Calculated properties

Within transition-state theory on optB88-vdW//r2SCAN+rVV10 (no better than guessing on published processes), the initial uptake of MoCl5 after the inhibitor tris(dimethylamino)(methyl)silane (100 Pa; a layer with a one-molecule gap in each cell wherever it stays) on bare W(110) versus amorphous Si3N4 with 4.3 NH2 and 4.3 NH per nm² (precursor at 10 Pa) (remark: r2SCAN+rVV10 missed its lab check on sticking probabilities; first steps on ideal surfaces, not a film's selectivity; one patch of a glass that a learned potential made; the slab has a lower form; this approach missed its lab check on selectivity; uptake on Si3N4 may be too high; uptake on W(110) may be too high) is found to have an orders of magnitude by which uptake on W(110) is faster than on Si3N4 at 250 °C of 0.0, an orders of magnitude by which uptake on W(110) is faster than on Si3N4 at 400 °C of 0.0 and an orders of magnitude by which uptake on W(110) is faster than on Si3N4 at 550 °C of 0.4.